When RuSi2 [P4/mmm] is calculated with r2SCAN, the shear elastic modulus is 110 GPa and the Young's modulus is 278 GPa.
We ran Boltzmann equation in PET-MAD, on a structure that the potential relaxed and DFT didn't on HfNF [F-43m] (temperature: 300, grain: 20) and found that its fractional contribution of the wave-like channel to κ_ph at room temperature from the BTE using a machine-learning potential (MLP) is 8.00 %, its relative contribution of four-phonon processes to the scattering of heat-carrying modes at room temperature, from the Boltzmann transport equation with a machine-learned potential is 7.0 %, its Λ_50 at room temperature (phonon BTE, MLIP) is 4.5 nm, its MLIP lattice thermal conductivity in the a direction at room temperature from the phonon BTE is 7.65 W/m-K, its phononic thermal conductivity κ_ph parallel to the crystallographic b axis at room temperature from the BTE with a machine learning potential (MLP) is 7.65 W/m-K and its c-axis lattice thermal conductivity at room temperature from the Boltzmann transport equation with a machine-learned potential is 7.65 W/m-K.